{"formula": "thermal ALD of RuSi on Ru/Si-terminated CsCl-type RuSi(110) from Ru(acac)2(CO)2, then SiH3Cl", "case": "doses: 10 Pa for 2 s then 100 Pa for 10 s, with 5 s purges, acac: acetylacetonate", "xc": "a mean-field microkinetic model on optB88-vdW//rev-vdW-DF2 (worse than guessing on published processes)", "remark": "this model missed its lab check; the model has no sink for the precursor's carbon, so any that stays limits growth; saturation is unsure, as dense layers rebuild the surface; no growth of RuSi, with solid C favoured; that may be false, as this functional puts deposition too far uphill", "net number of Ru atoms deposited per unit area per cycle at 100 °C [atoms/nm²]": 0.00, "net number of Si atoms deposited per unit area per cycle at 100 °C [atoms/nm²]": 0.00, "net number of Ru atoms deposited per unit area per cycle at 200 °C [atoms/nm²]": 0.00, "net number of Si atoms deposited per unit area per cycle at 200 °C [atoms/nm²]": 0.00}
{"formula": "thermal ALD of Ru on Ru(0001) from Ru(Me-amd)2(CO)2, then chd", "case": "doses: 10 Pa for 2 s then 100 Pa for 10 s, with 5 s purges, Me-amd: N,N'-dimethylacetamidinate, chd: 1,3-cyclohexadiene", "xc": "a mean-field microkinetic model on RPBE//rev-vdW-DF2 (worse than guessing on published processes)", "remark": "this model missed its lab check; the model has no sink for the precursor's carbon, so any that stays limits growth; no growth of Ru; that may be false, as this functional puts deposition too far uphill", "net number of Ru atoms deposited per unit area per cycle at 100 °C [atoms/nm²]": 0.00}